orthorhombic La2NiS (Cmcm) was studied in r²SCAN, where its La 5d partial density of states at the Fermi level per eV per La atom equals 0.93, its La 4f partial density of states at the Fermi level per eV per La atom equals 0.12, its Ni 3d partial density of states at the Fermi level per eV per Ni atom equals 0.34 and its S 3p partial density of states at the Fermi level per eV per S atom equals 0.061. Within r2SCAN+rVV10, 1T'-WTe2 (P21/m) is found to have a W 5d partial density of states at the Fermi level per eV per W atom of 0.16, a Te 5s partial density of states at the Fermi level per eV per Te atom of 0.001 and a Te 5p partial density of states at the Fermi level per eV per Te atom of 0.11. monoclinic Ba3Al2Sn4 (C2/m) was studied in r²SCAN, where its Ba 5d partial density of states at the Fermi level per eV per Ba atom equals 0.058, its Al 3p partial density of states at the Fermi level per eV per Al atom equals 0.015, its Sn 5s partial density of states at the Fermi level per eV per Sn atom equals 0.003 and its Sn 5p partial density of states at the Fermi level per eV per Sn atom equals 0.067. monoclinic Ti7Zn3 (C2/m) was studied in r²SCAN, where its Ti 3d partial density of states at the Fermi level per eV per Ti atom equals 0.86 and its Zn 3d partial density of states at the Fermi level per eV per Zn atom equals 0.015. Within r²SCAN, Ba2Pd6GeB (R-3m) is found to have a Ba 5d partial density of states at the Fermi level per eV per Ba atom of 0.44, a Pd 4d partial density of states at the Fermi level per eV per Pd atom of 0.31, a Ge 4s partial density of states at the Fermi level per eV per Ge atom of 0.027, a Ge 4p partial density of states at the Fermi level per eV per Ge atom of 0.94 and a B 2p partial density of states at the Fermi level per eV per B atom of 0.59. Within r²SCAN, Sr2Cu5Si3 (Ibam) is found to have a Sr 4d partial density of states at the Fermi level per eV per Sr atom of 0.42, a Cu 3d partial density of states at the Fermi level per eV per Cu atom of 0.12 and a Si 3p partial density of states at the Fermi level per eV per Si atom of 0.51. Within r²SCAN, tetragonal Ni8PtSi4B2 (I-42m) is found to have a Ni 3d partial density of states at the Fermi level per eV per Ni atom of 0.39, a Pt 5d partial density of states at the Fermi level per eV per Pt atom of 0.18, a Si 3p partial density of states at the Fermi level per eV per Si atom of 0.23 and a B 2p partial density of states at the Fermi level per eV per B atom of 0.17. Within r²SCAN, orthorhombic Ba5Au2Ga2 (Cmce) is found to have a Ba 5d partial density of states at the Fermi level per eV per Ba atom of 0.83, an Au 5d partial density of states at the Fermi level per eV per Au atom of 0.038, a Ga 4s partial density of states at the Fermi level per eV per Ga atom of 0.034 and a Ga 4p partial density of states at the Fermi level per eV per Ga atom of 0.73. Within r²SCAN, hexagonal VWPd6 (P-6m2) is found to have a V 3d partial density of states at the Fermi level per eV per V atom of 1.14, a W 5d partial density of states at the Fermi level per eV per W atom of 1.08 and a Pd 4d partial density of states at the Fermi level per eV per Pd atom of 0.21. Within r²SCAN, hexagonal Hf4GaC2As (P-6m2) is found to have a Hf 5d partial density of states at the Fermi level per eV per Hf atom of 0.57, a Ga 4s partial density of states at the Fermi level per eV per Ga atom of 0.019, a Ga 4p partial density of states at the Fermi level per eV per Ga atom of 0.18, a C 2p partial density of states at the Fermi level per eV per C atom of 0.067, an As 4s partial density of states at the Fermi level per eV per As atom of 0.009 and an As 4p partial density of states at the Fermi level per eV per As atom of 0.31. Sc2Ni4GaGe3 (P-4m2) was studied in r²SCAN, where its Sc 3d partial density of states at the Fermi level per eV per Sc atom equals 0.74, its Ni 3d partial density of states at the Fermi level per eV per Ni atom equals 0.57, its Ga 4s partial density of states at the Fermi level per eV per Ga atom equals 0.032, its Ga 4p partial density of states at the Fermi level per eV per Ga atom equals 0.28, its Ge 4s partial density of states at the Fermi level per eV per Ge atom equals 0.026 and its Ge 4p partial density of states at the Fermi level per eV per Ge atom equals 0.35. orthorhombic Sc2Co2Sn (Cmmm) was studied in r²SCAN, where its Sc 3d partial density of states at the Fermi level per eV per Sc atom equals 0.39, its Co 3d partial density of states at the Fermi level per eV per Co atom equals 0.36, its Sn 5s partial density of states at the Fermi level per eV per Sn atom equals 0.026 and its Sn 5p partial density of states at the Fermi level per eV per Sn atom equals 0.29. Within r²SCAN, tetragonal CaLa2Ga2 (P4/mbm) is found to have a Ca 3d partial density of states at the Fermi level per eV per Ca atom of 0.45, a La 5d partial density of states at the Fermi level per eV per La atom of 0.92, a La 4f partial density of states at the Fermi level per eV per La atom of 0.096, a Ga 4s partial density of states at the Fermi level per eV per Ga atom of 0.008 and a Ga 4p partial density of states at the Fermi level per eV per Ga atom of 0.76. hexagonal La6PtSb2 (P-62m) was studied in r2SCAN+rVV10, where its La 5d partial density of states at the Fermi level per eV per La atom equals 0.80, its La 4f partial density of states at the Fermi level per eV per La atom equals 0.080, its Pt 5d partial density of states at the Fermi level per eV per Pt atom equals 0.098, its Sb 5s partial density of states at the Fermi level per eV per Sb atom equals 0.014 and its Sb 5p partial density of states at the Fermi level per eV per Sb atom equals 0.12. Within r²SCAN, CoFeS3 (Cmc21) is found to have a Co 3d partial density of states at the Fermi level per eV per Co atom of 0.62, a Fe 3d partial density of states at the Fermi level per eV per Fe atom of 0.23 and a S 3p partial density of states at the Fermi level per eV per S atom of 0.11. Ti2RhSi2 (C2/m) was studied in r²SCAN, where its Ti 3d partial density of states at the Fermi level per eV per Ti atom equals 1.18, its Rh 4d partial density of states at the Fermi level per eV per Rh atom equals 0.46 and its Si 3p partial density of states at the Fermi level per eV per Si atom equals 0.15.